{"compound": "monoclinic ZrTi2NiPd3As4", "space_group": "Pm, No. 6", "method": "r2SCAN", "Zr 4d projected DOS at the Fermi level (states/eV per Zr atom)": 0.26, "Ti 3d projected DOS at the Fermi level (states/eV per Ti atom)": 0.46, "Ni 3d projected DOS at the Fermi level (states/eV per Ni atom)": 0.21, "Pd 4d projected DOS at the Fermi level (states/eV per Pd atom)": 0.072, "As 4s projected DOS at the Fermi level (states/eV per As atom)": 0.004, "As 4p projected DOS at the Fermi level (states/eV per As atom)": 0.073}
{"compound": "cubic Rb3HTe", "space_group": "Pm-3m, No. 221", "method": "r2SCAN+rVV10", "enthalpy of formation [eV/atom]": -0.86}
{"compound": "monoclinic C12H14Br2CuN2", "space_group": "P21/c, No. 14", "method": "r2SCAN+rVV10", "density-of-states mass of conduction electrons [m₀]": 17, "effective density of states for electrons at T = 300 K [per cm³]": 1.8e+21, "spacing of the two lowest conduction bands in the spin channel of the CBM [eV]": 0.00, "hole mass [m₀]": 14, "valence band DOS mass [m₀]": 10, "effective DOS N_v (T = 300 K) [per cm³]": 8.1e+20}
{"compound": "CeI2Br2", "space_group": "C2/c", "method": "r2SCAN+rVV10", "Bader partial charge averaged over Ce sites [e]": 1.92, "Bader partial charge averaged over I sites [e]": -0.45, "Bader partial charge averaged over Br sites [e]": -0.51}